Computed values

* As dangling bond (backed by one Al, one Ga and one In) with added SH near the interface of Al2O3 on As-terminated In0.5Ga0.5As(001), depth 0.8 Å in In₀.₅Ga₀.₅As from interface 2, between its lower As-terminated (001) face and Al₂O₃: hybrid DFT (HSE06) (remark: one site in one model; the defect moves or rebonds away from this site; the site was built around H, so may be tight; a lower structure may be missing; the passivant also bonds to other atoms; includes a wider rearrangement of the stack; a nearby site is lower; a lower state of another sort isn't counted; not checked against measurements) binding energy (positive if bound) relative to a free SH radical (Fermi level at the VBM of In0.5Ga0.5As) 1.37 eV, binding energy (positive if bound) relative to a free SH radical (Fermi level at mid-gap of In0.5Ga0.5As) 1.63 eV
* Si dangling bond backed by Si_2O, with added SH, in the interface region of HfSiO₄ on a Si(001) substrate, in the silicon layer, 0.6 Å away from interface 2 with HfSiO₄, bottom (001) face: HISS (remark: one site in one model; the site was built around H, so may be tight; a lower structure may be missing; not checked against measurements) binding energy (positive if bound) relative to a free SH radical (charge 0 before and after) 2.74 eV, binding energy (positive if bound) relative to a free SH radical (Fermi level at the VBM of Si) 2.26 eV, binding energy (positive if bound) relative to a free SH radical (Fermi level at mid-gap of Si) 2.74 eV, binding energy (positive if bound) relative to a free SH radical (Fermi level at the CBM of Si) 2.74 eV
* a Ga dangling bond (backed by three N) with added SH near the interface of SiO2 on the polar faces of Al0.25Ga0.75N, 0.6 Å into the Al0.25Ga0.75N from interface 1, the metal face, (0001), of Al0.25Ga0.75N against SiO2: hybrid DFT (HSE06) (remark: one site in one model; the site was built around H, so may be tight; a lower structure may be missing; the passivant also bonds to other atoms; a nearby site is lower; a lower state of another sort isn't counted; its depth differs with its charge; not checked against measurements) binding energy (positive if bound) relative to a free SH radical (charge 0 before and after) 2.55 eV, binding energy (positive if bound) relative to a free SH radical (Fermi level at mid-gap of Al0.25Ga0.75N) 1.33 eV, binding energy (positive if bound) relative to a free SH radical (Fermi level at the CBM of Al0.25Ga0.75N) 2.55 eV
* SH-containing Si_3≡Si dangling-bond site near the Si₂N₂O/Si(001) interface, Si side of interface 2, d = 1.0 Å: hybrid DFT (HSE06) (remark: one site in one model; the site was built around H, so may be tight; a lower structure may be missing; its depth differs with its charge; not checked against measurements) binding energy (positive if bound) relative to a free SH radical (charge 0 before and after) 1.58 eV, binding energy (positive if bound) relative to a free SH radical (Fermi level at the VBM of Si) 1.58 eV, binding energy (positive if bound) relative to a free SH radical (Fermi level at mid-gap of Si) 1.58 eV, binding energy (positive if bound) relative to a free SH radical (Fermi level at the CBM of Si) 1.38 eV